formula	space group	system	theory	remark	result
AlN(0001), with NH2 on three in four of the top Al atoms and NH3 on the rest	-	reaction N-H* + MoO2Br2 → N-MoO2Br* + HBr, 1.00 nm² cell	r2SCAN+rVV10	not checked against measurements; the adsorbed by-product has given its proton to another atom; the polar slab has an unscreened field	reaction energy (from the separated reactants to the adsorbed products) -0.44 eV; desorption energy of the gaseous product 0.72 eV
reaction Co(iPr-amd)2* → Co(CH3CH(CH2)NC(CH3)NCH(CH3)CH3)(iPr-amd)* + H* on Co(0001)	-	iPr-amd: N,N'-diisopropylacetamidinate	rev-vdW-DF2	this method missed its lab check	activation barrier from the adsorbed reactant 0.87 eV; energy of the transition state relative to the gas-phase reactant -2.16 eV
SiC on the (0001) surface of ruthenium	-	-	rev-vdW-DF2	-	net Bader charge on the adsorbate -0.35 e; work function change on adsorption (one adsorbate per 1.02 nm²) -0.02 eV; highest harmonic wavenumber of the adsorbate 689 cm-1
NiSi	Pnma	free-standing 0.77 nm thick (100) film, 12 atomic layers, both faces Si-terminated and cut 0.87 Å above the next Ni layer, with 5.4 H atoms/nm² adsorbed in an ordered layer on the top face, 300 K, current along [001]	r2SCAN meta-GGA	not checked against measurements	ballistic conductance per width 4.69 G₀/nm; ballistic conductance per cross-sectional area 0.473 ×10¹⁵ S/m²; ratio to the bulk's ballistic conductance per area 0.942; ratio to the bulk's conductivity (at the same constant relaxation time) 0.332; ratio to the clean film's ballistic conductance (along the same crystal direction) 1.18
InGaZnO₄ in the amorphous state	-	O atom (bonded to 2 In and 2 Ga at 1.87 to 2.45 Å), non-defective cell, melt-quench realization 4	r2SCAN meta-GGA	such values missed their lab check; a learned potential made the glass; the sign means little, as η is near 1	quadrupole coupling C_Q of ¹⁷O 2.37 MHz; field-gradient asymmetry η 0.99
initially bare Al(110), after adsorbing 17.8 Br per nm²	-	removal of one surface atom as AlBr(g), 0.90 nm² cell	r2SCAN+rVV10	not checked against measurements; a rebuilt layer, which a real surface needn't reach; an upper bound	removal energy (at the easiest site found, with any ligands taken from the surface) 0.72 eV
ZnO (hexagonal, P63mc) with 2.78% La occupancy on the Zn site (1.2×10²¹ cm⁻³)	-	neutral dopants in a periodic supercell, undoped r2SCAN lattice parameters, without SOC	r2SCAN meta-GGA	not checked against measurements	number of free electrons per dopant 1
gaseous TiCl2(NEt2)⁻	-	triplet, anion of: dichloro(diethylamido)titanium	ωB97X-D3(BJ)	-	Ti-Cl distance (center to ligand) 2.377 Å; Ti-N distance 1.997 Å; Cl-Ti-Cl angle 129 degrees; smallest Cl-Ti-N angle 115 degrees; largest Cl-Ti-N angle 116 degrees